Computed values

At the DFT-PBE level, CdSnSeTe [R3m] shows an a of 4.325 Å and a cell length c of 20.89 Å. At the DFT (r2SCAN) level, a substitutional Br impurity at the S site (BrS) (site 2 of 3) in rhombohedral Pb7S6Se [R-3m, rhombohedral] (doped with 5.56% bromine) shows an a of 4.263 Å, a cell length c of 72.97 Å, an average bond length at the dopant site (6 nearest neighbors) of 3.212 Å and a relative change in volume per atom of 1.298 %.